{"formula": "rutile GeO2", "case": "Pt(Ge), charge +1, spin 1/2, about D2h symmetry, nucleus: Pt with 6 O at 1.91 to 1.95 Å, part of the defect and with the most spin", "xc": "r2SCAN on HSE06 geometries", "remark": "transition-metal guests' couplings missed their lab check; much of the isotropic part may be the PAW potential's error; the orbital term is left out, and may be large; in a test radical the isotropic part was over 25% off the all-electron value", "isotropic ¹⁹⁵Pt hyperfine coupling a [MHz]": -378}